Computed values

InSnBi (P3m1), (11-20) surface, 3.4 Å film by HSE06 (remark: doubtful: it includes the strain energy of another functional's geometry) -> γ$_{surf}$ 0.37 J/m2
RbKPtTe$_{2}$ (Imm2) by SOGGA11 (remark: doubtful) -> CBM effective mass 0.53 m_e
Pb$_{3}$CdS$_{2}$Se$_{2}$ (11-20) (R-3m), film thickness 8.3 Å by SCAN+rVV10 (remark: doubtful: it includes the strain energy of another functional's geometry) -> γ$_{surf}$ 0.39 J/m2
Ti$_{8}$Cd$_{2}$CuAg (Pmm2) by r2SCAN -> average distance d$_{avg}$ from Cu to the 12 nearest atoms 2.841 Å
RhCo$_{3}$ (311) (Pm-3m), film thickness 4.3 Å by PBEsol+SOC -> work function 4.78 eV
U2N2Te (I4/mmm) by LDA -> DOS near E$_{F}$ (about ±0.4 eV) 1.832 states/eV per atom, spin polarization around the Fermi energy 81.10 %, largest local magnetic moment (spin contribution) 1.455 μB
SrCu3O4 (Pm-3n), neutral O vacancy, 32-atom cell by r2SCAN -> mean outward displacement of first-shell atoms from the defect site 0.162 Å, largest displacement of a host atom 0.224 Å
Hf$_{3}$Cu (110) (P4/mmm), film thickness 6.6 Å by MS-PBEl -> work function 3.81 eV
Pt$_{2}$CuAl (I4/mmm) by AM05 -> DOS near E$_{F}$ (about ±0.4 eV) 0.255 states/eV per atom
CsAgCl$_{3}$ (I4/mmm), Ba substitutional on Cs ($\mathrm{Ba_{Cs}}$), 1/6 substitution by r2SCAN -> ΔE$_{sub}$ -3.28 eV
Ni$_{2}$Au$_{3}$CuSn$_{6}$ (P-31m) by HSE06 -> DOS near E$_{F}$ (about ±0.4 eV) 0.325 states/eV per atom
Pt$_{5}$S$_{2}$Se$_{6}$Te$_{2}$ (P1), Sb substitutional on Te ($\mathrm{Sb_{Te}}$) (site 1 of 2), 1/4 substitution by HSE06+D3(BJ) -> DOS near E$_{F}$ (about ±0.4 eV) 0.138 states/eV per atom
Ru$_{4}$Co, (0001)-oriented film, ≈11-Å-thick layer, film plane {111} in the underlying cubic frame, outermost Ru exchanged for Cu by PBEsol (remark: doubtful) -> magnetization M 0.30 μB per atom
Na$_{4}$Ag$_{2}$SbBi (Amm2) by r2SCAN -> heat of formation -0.41 eV per atom
hexagonal tungsten disilicide (P6$_{2}$22), Cr substitutional on W ($\mathrm{Cr_{W}}$), 1/9 substitution by HSE06 -> calculated widest DOS gap near the Fermi level E$_{F}$ 0.458 eV, calculated E$_{LUMO}$ − E$_{HOMO}$ 0.458 eV [observed: WSi2 (hexagonal, P6222): band gap = 0.4 eV (film, from temperature dependence of resistivity, resistivity versus temperature)]
YCuS2 (Pnma), As substituting for S (4-fold site), 1 in 16 by PBEsol -> ΔE$_{sub}$ 2.90 eV